* solid C9H19BN2 (SMILES [BH3-]c1n(C(C)C)cc[n+]1C(C)C), P21/c molecular crystal with 4 formula units in the primitive unit cell: PBE0-D4//rev-vdW-DF2 (remark: the same calculation in rev-vdW-DF2 missed its lab check on differences between like compounds; melting and decomposition are ignored; a very soft mode may overstate the entropy and pressure) log₁₀(P_sat/Pa) at 25 °C 0.5, log₁₀(P_sat/Pa) at 50 °C 1.8, log₁₀(P_sat/Pa) at 100 °C 3.9, log₁₀(P_sat/Pa) at 150 °C 5.5, temperature at which the vapour pressure of the solid reaches 1 Torr 329 K